Calculated properties

| Compound | Space group | System | Theory | Remark | Result |
|---|---|---|---|---|---|
| bismuth tungstate | Pca2₁ | - | r²SCAN | - | max. thickness-shear k² 42.9 %; thin-film piezo coefficient e31f (max.) 2.44 C m⁻²; energy-harvesting figure of merit FOM_max 15.0 GPa |
| GdBaCl₅ | C2/c | - | r2SCAN+rVV10 | - | mass-specific isochoric heat capacity at 298 K 0.352 J/g·K |
| ordered In₀.₈₇₅Al₀.₁₂₅Sb | F4̄3m | - | r2SCAN+rVV10 | - | vibrational free energy F_vib at T = 50 K 22 meV/atom; vibrational free energy F_vib at T = 100 K 15 meV/atom; vibrational free energy F_vib at T = 200 K -12 meV/atom; vibrational free energy F_vib at T = 298 K -50 meV/atom; vibrational free energy F_vib at T = 600 K -212 meV/atom; vibrational free energy F_vib at T = 1000 K -487 meV/atom |
| LaBi3S6 | P21/m | at 600 K | r2SCAN+rVV10 | - | median vg of heat-carrying phonons along the direction of lowest κ 0.95 km s⁻¹; median lifetime of phonons carrying heat along the worst-conducting direction 9.5 ps |
| C₆H₄N₁₀S₂Zn | C2/c | - | r2SCAN + SOC | The undoped crystal's own electrons and holes change the coefficient by 10 μV/K or more up to 10¹⁸ per cm³ at 900 K, and the second set's often at heavier doping and lower temperature too. Those values hang on the gap, and on giving electrons and holes the same relaxation time. r2SCAN usually makes a gap too narrow. HSE06 gives these bands a gap of 2.39 eV; The holes are so heavy that they may hop rather than move in bands, which the calculation assumes | undoped electrical conductivity over relaxation time at 900 K 0.00048 ×10¹⁸ per Ω m s |
| NH₄AgMoS₄ | I4̄ | mobile electrons | r2SCAN + SOC | The undoped crystal's own electrons and holes change the coefficient by 10 μV/K or more up to 10¹⁸ per cm³ at 900 K, and the second set's often at heavier doping and lower temperature too. Those values hang on the gap, and on giving electrons and holes the same relaxation time. r2SCAN usually makes a gap too narrow. HSE06 gives these bands a gap of 2.02 eV | 300 K Seebeck coefficient when doped to 1e+18 carriers per cubic centimeter -603 μV/K; 300 K Seebeck coefficient when doped to 1e+19 carriers per cubic centimeter -405 μV/K; 300 K Seebeck coefficient when doped to 1e+20 carriers per cubic centimeter -216 μV/K; 300 K Seebeck coefficient when doped to 1e+21 carriers per cubic centimeter -88 μV/K |
| Dy2OS2 | P21/c | - | r²SCAN | - | position of the strongest infrared absorption band 438 cm-1; intensity of the strongest IR band 399 km/mol; total integrated IR intensity 3235 km/mol; maximum polar LO phonon wavenumber 501 cm-1 |
| Ca₃Ge₂As₄ | P2₁/c | holes | r2SCAN + SOC | The undoped crystal's own electrons and holes change the coefficient by 10 μV/K or more up to 10¹⁸ per cm³ at 900 K, and the second set's often at heavier doping and lower temperature too. Those values hang on the gap, and on giving electrons and holes the same relaxation time. r2SCAN usually makes a gap too narrow. In the DFT code and without spin-orbit coupling, HSE06 gives these bands a gap of 1.22 eV | 900 K Seebeck coefficient when doped to 1e+18 carriers per cubic centimeter 359 μV/K; 900 K Seebeck coefficient when doped to 1e+19 carriers per cubic centimeter 386 μV/K; 900 K Seebeck coefficient when doped to 1e+20 carriers per cubic centimeter 206 μV/K; 900 K Seebeck coefficient when doped to 1e+21 carriers per cubic centimeter 89 μV/K |